Computed values

amorphous InGaZnO4 of low density (4.75 g/cm³), H atom (of a hydroxyl; nearest O at 0.967 and 2.73 Å; its O has Ga at 1.92 Å (which has 4 O), Ga at 1.96 Å (4 O)) at an O vacancy holding two H (charge +2; as one H on metal and a hydroxyl; the missing O was bonded to 2 In and 1 Ga; nearest metals Ga at 1.7 Å, In at 2.0 Å, In at 2.4 Å, Ga at 3.3 Å and Zn at 3.8 Å) by LAK on r2SCAN geometries (remark: such values missed their lab check, which had only other elements; a learned potential made the glass) -> nuclear quadrupole coupling constant C_Q of ²H 0.298 MHz, quadrupolar asymmetry parameter η$_Q$ 0.10